Calculations on B on Hf's site in monoclinic HfO2 (P21/c) (charge +1, spin 1, about C1 symmetry, nucleus: O with 3 Hf at 2.07 to 2.12 Å, 2.85 Å from the atom with the most spin) with r2SCAN on HSE06 geometries (remark: a lower, rearranged state exists) yield a quadrupole coupling eQVzz/h of ¹⁷O of 0.74 MHz and a net spin on the atom (in its Voronoi cell) of 0.075 electrons. Calculations on the point defect W_Ti in rutile TiO2 (charge +1, spin 1/2, about D2h symmetry, nucleus: O with 3 Ti at 1.94 to 1.99 Å, 3.49 Å from the atom with the most spin, mean of 4 alike) with r2SCAN on HSE06 geometries yield a quadrupole coupling eQVzz/h of ¹⁷O of 1.30 MHz and a net spin on the atom (in its Voronoi cell) of -0.001 electrons. Calculations on Ga on Si's site next to N on O's site in α-quartz SiO2 (P3221) (charge 0, spin 1, about C1 symmetry, nucleus: O with 2 Si at 1.59 to 1.63 Å, 2.7 Å from the atom with the most spin) with r2SCAN on HSE06 geometries yield a quadrupole coupling eQVzz/h of ¹⁷O of -4.81 MHz and a net spin on the atom (in its Voronoi cell) of 0.018 electrons. With r2SCAN on HSE06 geometries, we obtain for Cu on Al's site in alpha-Al2O3 (R-3c) (charge -1, spin 1/2, about C1 symmetry, nucleus: O with 3 Al at 1.81 to 1.91 Å and 1 Cu at 1.98 Å, 1.98 Å from the atom with the most spin, mean of 2 alike) a quadrupole coupling eQVzz/h of ¹⁷O of 2.06 MHz and a net spin on the atom (in its Voronoi cell) of 0.025 electrons.